DFT results

## low-density amorphous structure of InGaZnO$_{4}$ at 5.53 grams per cubic centimetre, O atom (bonded to 2 In and 1 Ga; 2.44 Å from the defect) at interstitial H (charge -1; as H on metal; nearest metals In at 1.8 Å, In at 2.0 Å, In at 3.3 Å, Zn at 3.4 Å and Ga at 3.4 Å)
HSE06 on r2SCAN geometries results
remark: such values missed their lab check; a learned potential made the glass; usually not the lowest form at this charge
oxygen-17 quadrupolar coupling C_Q: 5.86 MHz